First-principles data

When ordered AgZnAl₀.₅Ga₀.₅S₃ (P1) is calculated with DFT (PBEsol) (remark: doubtful), the hole effective mass (harmonic mean over directions) is 1.102 m_0. We ran r2SCAN meta-GGA on lanthanum indium silver sulfide (La₂In₃AgS₈) (Imm2) and found that its hole effective mass (harmonic mean over directions) is 1.102 m_0, its Γ-point frequency of the computational cell's topmost phonon branch is 329.3 cm-1 and its mixing enthalpy with respect to F4̄3m La₅AgS₈ and F4̄3m In₅AgS₈ is 66.80 meV/atom.